a shorted capacitor of polar (Pca21) Hf0.5Zr0.5O2 (001) between Ti-ended TiB2(0001) electrodes, 8 cation planes thick, ordered alloy, AlB2-type TiB2 strained to fit the film, abrupt single-domain model, polarization counted from cubic fluorite | PBEsol with a finer k-mesh on r2SCAN+rVV10 geometries (remark: the same calculation in r2SCAN+rVV10 missed its lab check; a band edge is near the Fermi level in r2SCAN+rVV10, so carriers may spill into the film; electrons in the film probably pin an interface's barrier; includes any change in the interface's bonding) | change in electron Schottky barrier height on polarization reversal (P away from minus toward the electrode): 0.58 eV
a shorted capacitor of polar (Pca21) Hf0.5Zr0.5O2 (001) between Ni(001) electrodes, 10 cation planes thick, ordered alloy, fcc Ni strained to fit the film, abrupt single-domain model, polarization counted from cubic fluorite | r2SCAN+rVV10 (remark: this method missed its lab check; includes any change in the interface's bonding) | change in electron Schottky barrier height on polarization reversal (P away from minus toward the electrode): -0.48 eV | effective screening length λ: -0.036 Å
a shorted capacitor of polar (Pca21) ZrO2 (001) between Ir(111) electrodes, 8 cation planes thick, fcc Ir strained to fit the film, abrupt single-domain model, polarization counted from cubic fluorite | PBEsol on r2SCAN+rVV10 geometries (remark: the same calculation in r2SCAN+rVV10 missed its lab check; the electrode is strained by up to 6.2%; includes any change in the interface's bonding) | change in electron Schottky barrier height on polarization reversal (P away from minus toward the electrode): 0.00 eV
MFM capacitor at V = 0 (film: Pca21 Hf₀.₅Zr₀.₅O₂ (001), both electrodes: TaN (111) with Ta termination), 8 cation planes thick, ordered alloy, rock-salt TaN strained to fit the film, abrupt single-domain model, polarization counted from cubic fluorite, with 1/2 F added for each outermost cation at its top interface, at the bottom electrode | spin-polarized r2SCAN+rVV10 on geometries relaxed without spin (remark: the same calculation in r2SCAN+rVV10 missed its lab check; an electrode reconstructed; includes any change in the interface's bonding) | change in electron Schottky barrier height on polarization reversal (P away from minus toward the electrode): -0.80 eV
short-circuited Ir/o-Hf₀.₅Zr₀.₅O₂/Ir heterostructure (polar Pca2_1 phase, all layers (111)-oriented), 6 cation planes thick, ordered alloy, fcc Ir strained to fit the film, abrupt single-domain model, polarization counted from cubic fluorite, with 1 O removed for each outermost cation at its top interface, at the top electrode | RPBE on r2SCAN+rVV10 geometries (remark: the same calculation in r2SCAN+rVV10 missed its lab check; includes any change in the interface's bonding) | change in electron Schottky barrier height on polarization reversal (P away from minus toward the electrode): 0.25 eV
MFM capacitor at V = 0 (film: Pca21 HfO₂ (001), both electrodes: TiB₂ (0001) with Ti termination), 8 cation planes thick, AlB2-type TiB2 strained to fit the film, abrupt single-domain model, polarization counted from cubic fluorite | spin-polarized r2SCAN+rVV10 on geometries relaxed without spin (remark: the same calculation in r2SCAN+rVV10 missed its lab check; includes any change in the interface's bonding) | change in electron Schottky barrier height on polarization reversal (P away from minus toward the electrode): 0.43 eV
zero-bias MIM junction of FE Hf₀.₅Zr₀.₅O₂(001) (Pca2_1) with W(110) on both sides, 8 cation planes thick, ordered alloy, bcc W strained to fit the film, abrupt single-domain model, polarization counted from cubic fluorite, with Nb in place of all the outermost cations and 1/2 O added for each outermost cation at its top interface, at the bottom electrode | PBEsol with a finer k-mesh on r2SCAN+rVV10 geometries (remark: the same calculation in r2SCAN+rVV10 missed its lab check; includes any change in the interface's bonding) | change in electron Schottky barrier height on polarization reversal (P away from minus toward the electrode): -0.46 eV
a shorted capacitor of polar (Pca21) HfO2 (001) between Mo(110) electrodes, 8 cation planes thick, bcc Mo strained to fit the film, abrupt single-domain model, polarization counted from cubic fluorite, with 1/2 O removed and 1/2 N added for each outermost cation at its top interface, at the bottom electrode | PBEsol on r2SCAN+rVV10 geometries (remark: the same calculation in r2SCAN+rVV10 missed its lab check; includes any change in the interface's bonding) | change in electron Schottky barrier height on polarization reversal (P away from minus toward the electrode): -0.52 eV
short-circuited CoSi₂(001)/Hf₀.₅Zr₀.₅O₂(001)/CoSi₂(001) capacitor with a ferroelectric Pca2_1 film and Si-terminated electrodes, 8 cation planes thick, ordered alloy, fluorite-type CoSi2 strained to fit the film, abrupt single-domain model, polarization counted from cubic fluorite, with 1/2 O removed for each outermost cation at its top interface, at the bottom electrode | TASK on r2SCAN+rVV10 geometries (remark: the same calculation in r2SCAN+rVV10 missed its lab check; the electrode is strained by up to 5.1%; includes any change in the interface's bonding) | change in electron Schottky barrier height on polarization reversal (P away from minus toward the electrode): -0.14 eV
shorted MFM stack of RuAl(110)/o-Hf₀.₅Zr₀.₅O₂(001) (Pca21)/RuAl(110), 8 cation planes thick, ordered alloy, CsCl-type RuAl strained to fit the film, abrupt single-domain model, polarization counted from cubic fluorite, with 1 O added for each outermost cation at its top interface, at the bottom electrode | LDA on r2SCAN+rVV10 geometries (remark: the same calculation in r2SCAN+rVV10 missed its lab check; an electrode reconstructed; includes any change in the interface's bonding) | change in electron Schottky barrier height on polarization reversal (P away from minus toward the electrode): -0.13 eV
shorted capacitor of wurtzite Al0.67Sc0.33N (0001) on Pt(111) and under Hf-ended HfN(111), 8 cation planes thick, ordered alloy with zigzag chains of the rarer cation, fcc Pt and rock-salt HfN strained to fit the film, abrupt single-domain model, at the top electrode | PBEsol on r2SCAN+rVV10 geometries (remark: the same calculation in r2SCAN+rVV10 missed its lab check; a band edge may be pinned at the Fermi level; includes any change in the interface's bonding) | change in electron Schottky barrier height on polarization reversal (P away from minus toward the electrode): 0.52 eV
zero-bias MIM junction of FE ZrO₂(001) (Pca2_1) with Cr(110) on both sides, 8 cation planes thick, bcc Cr strained to fit the film, abrupt single-domain model, polarization counted from cubic fluorite | LDA on r2SCAN+rVV10 geometries (remark: the same calculation in r2SCAN+rVV10 missed its lab check; includes any change in the interface's bonding) | change in electron Schottky barrier height on polarization reversal (P away from minus toward the electrode): 0.15 eV
zero-bias MIM junction of FE Hf₀.₅Zr₀.₅O₂(001) (Pca2_1) with Mo(110) on both sides, 8 cation planes thick, ordered alloy, bcc Mo strained to fit the film, abrupt single-domain model, polarization counted from cubic fluorite, with Hf in place of all the outermost cations at its top interface, at the bottom electrode | PBEsol on r2SCAN+rVV10 geometries (remark: the same calculation in r2SCAN+rVV10 missed its lab check; includes any change in the interface's bonding) | change in electron Schottky barrier height on polarization reversal (P away from minus toward the electrode): -0.06 eV
MFM capacitor at V = 0 (film: Pca21 Hf₀.₅Zr₀.₅O₂ (001), both electrodes: TiN (111) with Ti termination), 8 cation planes thick, ordered alloy, rock-salt TiN strained to fit the film, single domain, polarization counted from cubic fluorite, with Al in place of all the outermost cations and 1/2 O removed for each outermost cation at its top interface, at the bottom electrode | r2SCAN+rVV10 (remark: this method missed its lab check; an interface reacted; includes any change in the interface's bonding) | change in electron Schottky barrier height on polarization reversal (P away from minus toward the electrode): 0.51 eV | effective screening length λ: 0.051 Å
short-circuited CoAl/PbZr₀.₅Ti₀.₅O₃/CoAl (001) heterostructure with Co-terminated CoAl and with PbZr₀.₅Ti₀.₅O₃ in the tetragonal P4mm phase, 17 cation planes thick, ending in (Zr,Ti)O2, ordered alloy, CsCl-type CoAl strained to fit the film, abrupt single-domain model | PBEsol with a finer k-mesh on r2SCAN+rVV10 geometries (remark: the same calculation in r2SCAN+rVV10 missed its lab check; sensitive to spin; a band edge is near the Fermi level in r2SCAN+rVV10, so carriers may spill into the film; includes any change in the interface's bonding) | change in electron Schottky barrier height on polarization reversal (P away from minus toward the electrode): 1.16 eV
a shorted capacitor of tetragonal (P4mm) PbTiO3 (001) between O-ended IrO2(110) electrodes, 11 cation planes thick, ending in PbO, rutile IrO2 strained to fit the film, single domain | PBEsol with a finer k-mesh on r2SCAN+rVV10 geometries (remark: the same calculation in r2SCAN+rVV10 missed its lab check; an electrode reconstructed; an interface reacted; includes any change in the interface's bonding) | change in electron Schottky barrier height on polarization reversal (P away from minus toward the electrode): 0.34 eV
a shorted capacitor of wurtzite Al0.67Sc0.33N (0001) between Pt(111) electrodes, 8 cation planes thick, ordered alloy with zigzag chains of the rarer cation, fcc Pt strained to fit the film, abrupt single-domain model, with Ti in place of the metal of the electrode's first plane at its top interface, at the top electrode | spin-polarized r2SCAN+rVV10 on geometries relaxed without spin (remark: the same calculation in r2SCAN+rVV10 missed its lab check; an electrode reconstructed; includes any change in the interface's bonding) | change in electron Schottky barrier height on polarization reversal (P away from minus toward the electrode): -0.32 eV